Computed values

Crystal & Symmetry & Case & Theory & Remark & Result \\
\hline
AuCr$_{4}$GeC$_{2}$ & P$\bar{6}$m2, hexagonal & - & DFT-r2SCAN & - & lattice constant a 2.898 Å; lattice constant c 12.46 Å \\
Pb$_{5}$Sn$_{3}$S$_{2}$Se$_{4}$Te$_{2}$ & I4/mmm, tetragonal & - & DFT (LDA) & doubtful: it includes the strain energy of another functional's geometry & energy of mixing from Sn4SSe2Te and Pb4SSe2Te in the P4/mmm structure 9.114 meV/atom \\
As2BaCrCu(100) surface & I-4m2, tetragonal & 6.1 Å thick film & WC & doubtful: it includes the strain energy of another functional's geometry & surface energy 1.12 J/m² \\
ordered Mg$_{3}$In$_{0.5}$Al$_{0.5}$ & P4/mmm, tetragonal & neutral Vac$_\text{Mg}$ (next to 4 Al and 8 Mg), 32-site supercell, all Δμ = 0 relative to the elemental phases & DFT-PBEsol & doubtful & formation energy 0.81 eV \\
InCuAgAu$_{2}$ (11$\bar{2}$0) surface & R3m, rhombohedral & film 4.5 angstroms in thickness & DFT-PBEsol & - & work function 4.69 eV \\
In$_{2}$AgCu$_{5}$Au & Cm, monoclinic & - & DFT-PBEsol & - & calculated band gap 0.00 eV \\
SnRaLi$_{2}$Se$_{4}$ & I$\bar{4}$2m, tetragonal & - & DFT-PBEsol & - & mean electron effective mass 0.45 electron masses \\
ordered LaIn$_{0.5}$Ga$_{0.5}$ (110) surface & P4/mmm, tetragonal & film 10.7 angstroms in thickness & r²SCAN+rVV10+SOC & - & density of states within about 0.2 eV of the Fermi level 0.793 states/eV per atom \\
Ni$_{3}$La$_{4}$O$_{8}$ & Fmmm, orthorhombic & - & PBEsol+DMFT & - & largest lasting moment of a d shell in the paramagnet 0.490 μB; largest instantaneous moment of a d shell 1.055 μB \\
RaLi$_{2}$GeSe$_{4}$ & I$\bar{4}$2m, tetragonal & - & DFT-HSE06 & - & formation energy -1.27 eV per atom \\
CeRuSi3 & I4mm & (100) surface, 10.4 Å film & PET-OMat-S (machine-learned potential) & - & surface energy 1.35 J/m² \\
In$_{3}$Ti$_{3}$Sc (0001) surface & P6$_{3}$/m, hexagonal & film 7.0 angstroms in thickness & DFT-HSE06 & - & calculated band gap 0.00 eV \\
SrCsBr$_{3}$ (11$\bar{2}$0) surface & R3c, rhombohedral & film 4.2 angstroms in thickness & PBEsol+D3(BJ) & - & ionization potential 5.98 eV \\
Ag$_{2}$CaLi$_{2}$P$_{2}$ (10$\bar{1}$1) surface & R$\bar{3}$m, rhombohedral & film 10.9 angstroms in thickness & AM05 & - & ionization potential 3.32 eV \\
AgRh3Ni4Pt & Cm & - & r²SCAN+rVV10 & - & density of states within about 0.4 eV of the Fermi level 1.015 states/eV per atom; spin polarisation near the Fermi level -49.19 %; largest spin moment on one atom 1.017 μB \\
Mg4La2PtAg & Amm2 & (110) surface, 7.8 Å film & DFT-r2SCAN & - & density of states within about 0.2 eV of the Fermi level 0.715 states/eV per atom \\